crystal; space group; functional; net magnetic moment μ [μ_B/atom]
barium lanthanum manganese sulfide (BaLaMn₂S₅); P4/mmm, no. 123; HSE06; 1.00
Hf-Co-Zn compound Hf₂Co₃Zn; P-3m1, no. 164; r²SCAN; 0.19